r²SCAN+rVV10 predicts that YPtCl7 (space group R3, rhombohedral) has an average volume per atom of 27.0 Å^3/atom.
r²SCAN+rVV10 predicts that BaMnS2 (space group Cmcm, orthorhombic) has a largest local moment of 3.98 μ_B, a saturation magnetic polarisation J_s of 0.00 T and an energy change from FM to the most stable non-FM ordering of -166 meV per magnetic atom.
HSE gives Li3CuO2 (space group Ibam, orthorhombic) a calculated electronic band gap of 3.14 eV.
r²SCAN+U+rVV10 gives AlCrCl6 (space group R3, rhombohedral) (remark: the magnetic order is undecided) a magnetic moment of 0.38 μB/atom.
r²SCAN+U+rVV10 predicts that NiCrOF5 (space group Pc, monoclinic) has a density of 4.02 g/cc and an energy above the lowest-energy combination of other phases of 125 meV atom⁻¹.
a study of an altermagnet's splitting in HSE06 (with r²SCAN's k-mesh correction) gives MnSiN2 (space group I-42d) (remark: from a coarse k-mesh) a mean altermagnetic spin-splitting energy calculated with the HSE06 hybrid functional of 0.076 eV.
r²SCAN+rVV10 predicts that CsK2Bi (space group Fm-3m) has an average volume per atom of 41.0 Å^3/atom.
GGA-PBE gives A15 V3Au (space group Pm-3n, cubic) a density of 10.05 g/cc, an energy above the lowest-energy combination of other phases of -5 meV atom⁻¹, a crystal binding energy relative to isolated atoms of 4.86 eV per atom and a total DOS at the Fermi energy of 1.66 per eV per atom.